DFT results

LaCu2CmO4 (space group P-3m1) was studied in r²SCAN shifted to the HSE06 gap, where its static index of refraction (electronic only) equals 2.08, its electronic dielectric constant equals 4.34, its n(589 nm) equals 2.17, its long-wavelength Δn equals 0.120, its Δn(589 nm) equals 0.150 and its V-number equals 17.
NiPtTe2 (space group P3m1) was studied in r²SCAN+rVV10, where its absorptive part of the interband relative permittivity at 3 eV equals 9.1 and its absorptive part of the interband relative permittivity at 5 eV equals 5.9.